Simulation summary

The H_i-Ta_Hf associate in monoclinic hafnium oxide in P21/c, monoclinic (q = -1, point group C1) was studied in r2SCAN, where its length of the defect's H-Ta bond equals 1.792 Å and its net μ_spin equals 1 Bohr magnetons.